Calculated properties

[the RPA on parting layers (on PBEsol's orbitals, with r2SCAN+rVV10's spacing and relaxation)] Mg2Ga2SeS4 (P3m1, trigonal): RPA interlayer binding energy = 13.1 meV Å⁻²
[r2SCAN] SrPd3B (Pm-3m, cubic): cell volume per atom = 16.6 Å^3/atom
[r2SCAN+rVV10] antiperovskite Ca3SnO, (100) slab: surface energy = 1.23 J/m^2
[G0W0@r2SCAN (with r2SCAN's spin-orbit coupling added)] InGa2AlO6 (C2/c, monoclinic): computed smallest direct gap from G0W0 with spin-orbit coupling = 4.66 eV, lowest direct bandgap relative to the fundamental bandgap (one-shot GW with spin-orbit interaction) = 0.05 eV
[r2SCAN] CrAg20Au15 (Pmm2, orthorhombic) (remark: the magnetic order is undecided): net spin moment = 0.12 μB per atom
[r2SCAN+rVV10] Ge3TeSe2 (P3m1, trigonal): effective static dielectric constant seen by a point charge = 70.7
[HSE06] indium vanadate (InVO4) (P-1, triclinic): formation energy per atom = -2.11 eV/atom
[HSE06] Cs8Cu16PdV7Se32 (P1, triclinic): computed band-gap energy = 0.76 eV
[r2SCAN] ZrTa3N6 (P21/m, monoclinic), (10-2) slab: surface energy = 1.49 J/m^2
[r2SCAN] Al32B (Pm-3m, cubic), spin polarization neglected: formation energy per atom = 0.04 eV/atom
[r2SCAN] KLuW2O8 (C2/c): ρ = 7.62 g cm⁻³, energy above the lowest-energy combination of other phases = -43 meV per atom, cohesive energy per atom = 6.39 eV/atom
[a hydrogen-like model (on r2SCAN's band mass)] ZnBeS2 (R3m, rhombohedral), Li dopant on a Be site (Li_Be) (remark: a hydrogen-like estimate): ionization energy of the deepest defect level, measured from the nearer band edge = 0.16 eV, acceptor transition level relative to the valence band maximum = 0.16 eV